Calculated properties

DFT (PBEsol) predicts that CaLuS2 (R-3m) has an elastic constant C13 of 57.72 GPa, an elastic constant C33 of 135.5 GPa, an elastic constant C44 of 74.05 GPa, an orientationally averaged unscreened plasma frequency of 5.049 eV, an in-plane Drude plasma frequency of 5.359 eV and a bare c-axis plasma frequency ωp,c of 4.363 eV.
DFT (PBEsol) gives CaMgPH (P4/nmm) an elastic constant C13 of 31.73 GPa, an elastic constant C33 of 53.94 GPa, an elastic constant C44 of 30.92 GPa, an isotropic Poisson ratio (VRH) of 0.228, a longitudinal sound velocity vl (polycrystalline) of 6.192 km/s and a transverse wave speed cT in a polycrystalline solid of 3.674 km/s.
r²SCAN+D3(BJ) predicts that ReVS3Te (P3m1) has an elastic constant C13 of 9.86 GPa, an elastic constant C33 of 54.35 GPa, an elastic constant C44 of 12.86 GPa, a maximum spin magnetic moment on a single atom of 0.878 μ_B and an isotropic Poisson ratio (VRH) of 0.306.
DFT (PBEsol) gives Mg4Zn4S7Se (P3m1) an elastic constant C13 of 42.05 GPa, an elastic constant C33 of 116.0 GPa, an elastic constant C44 of 16.57 GPa, an isotropic Poisson ratio (VRH) of 0.345, a longitudinal sound velocity vl (polycrystalline) of 5.403 km/s and a transverse wave speed cT in a polycrystalline solid of 2.630 km/s.